Computed values

YScInN₃ (P-3m1, trigonal), biaxially strained by +2% in the (0001) plane by DFT (PBE) -> mean electron mass 0.33 electron masses
YScSi2O7 (C2) by DFT-LDA -> mean electron mass 1.75 electron masses
MgTiO₃ (C2/m, monoclinic), biaxially strained by +2% in the (001) plane by DFT (PBE) (remark: doubtful) -> mean electron mass 4.11 electron masses
GeSiO4 (F-43m), at 5 GPa by DFT (PBE) -> mean electron mass 0.51 electron masses